[ωB97M-V//ωB97X-D3(BJ)] gaseous WF5(NHMe), name: pentafluoro(methylamido)tungsten: change in the anion's energy on relaxing from the neutral's geometry = -0.48 eV